H interstitial in amorphous In-Ge-O (In:Ge = 5:1), site-averaged / DFT (r2SCAN) (remark: a learned potential made the glass; not checked against measurements; some of its traps are shallow in r2SCAN, and may ionise in a larger cell) / energy difference at charge -1 (hydroxyl next to two trapped electrons minus hydride): -0.68 eV